Simulation summary

| Compound | Space group | Case | Method | Result |
|---|---|---|---|---|
| Sr0.25Ba0.75Gd2O4 | Pnma | random alloy | DFT-r2SCAN | mean sizes of spin moments in atomic spheres (Gd) 6.85 μB |
| B20 MnSi | P213 | (110) surface, ending in Si over MnSi | DFT-r2SCAN | work function 4.93 eV |
| BaSr$_3$O$_4$ | Cmmm | F-on-O substitution (F$_{\mathrm{O}}$), Wyckoff site 4h, x = 0.26, y = 0, z = 0.5, growth conditions giving the lowest defect formation energy | r2SCAN with HSE06 band edges | formation energy with Fermi level at valence band top (charge +1) -3.18 eV; formation energy with Fermi level at valence band top (charge 0) 0.98 eV |
| SrSi$_7$N$_{10}$ | Pc | Si vacancy (V$_{\mathrm{Si}}$), lattice site 2a (0.84 0.4 0.59), growth environment most favourable for its incorporation | r2SCAN with HSE06 band edges | formation energy with Fermi level at valence band top (charge +1) 7.16 eV; formation energy with Fermi level at valence band top (charge -3) 13.84 eV; formation energy with Fermi level at valence band top (charge -4) 17.16 eV |